First-principles data

* CO on fluorinated α-Al2O3(0001), terminal F density 5.1 nm⁻², bridging F density 5.1 nm⁻², associative (non-dissociative) adsorption at 0.73 nm⁻²: r²SCAN+rVV10 (remark: not checked against measurements) adsorption energy, defined as E(adsorbate/surface) − E(surface) − E(free adsorbate) -0.44 eV
* oxidative addition reaction Ru(CO)3 + GeH4 → RuH(GeH3)(CO)3 in the gas phase: ωB97X-D3(BJ) Hirshfeld charge of the ruthenium atom in the product 0.21 e
* the aqueous conversion of [Zr(C2H3O2)(OH)2(H2O)5]⁺ (dodecahedral, singlet, ligand bound by 1 carboxyl O) to [Zr(C2H3O2)(OH)2(H2O)2]⁺ (octahedral, singlet, ligand bound by 2 carboxyl O), balanced by liquid water; ligand, in any protonation state: acetate: r²SCAN-D4/SMD//B3LYP-D4 with no outer waters (remark: not checked against measurements) ΔG° at 25 °C -2.0 kJ/mol
* 4H-SiC, nearest-neighbor As_{Si}–Cl_{C} pair, 4H polytype, charge -1, spin 1/2, on the hexagonal site of C and the hexagonal site of Si, about C1 symmetry, nucleus: C with 4 Si at 1.88 to 1.89 Å, 4.42 Å from the atom with the most spin: DD-PBE0 on HSE06 geometries isotropic HFCC for ¹³C 25.6 MHz, dipolar part of the ¹³C hyperfine interaction, (A∥ − A_iso)/2 1.21 MHz, spin-up minus spin-down electron count in the atom's Voronoi cell 0.014 electrons